Ir7Pt (Fmm2, no. 42), under uniaxial strain of -1.5% in the [001] direction by GFN1-xTB (tight binding) → volume 16 Å³/atom
Rb3K2AgSb2 (R-3m, no. 166) by LDA (remark: doubtful: it includes the strain energy of another functional's geometry) → formation energy -0.5 eV/atom